Simulation summary

| crystal | space group | system | method | nuclear quadrupole coupling constant (NQCC) of gallium-69 [MHz] | Voronoi atomic spin population ρ [electrons] |
|---|---|---|---|---|---|
| wurtzite GaN | P63mc | v_Ga, charge 0, spin 3/2, about C3v symmetry, nucleus: Ga with 4 N at 1.91 to 1.97 Å, 1.91 Å from the atom with the most spin, mean of 3 alike | r2SCAN on HSE06 geometries | 10.5 | -0.005 |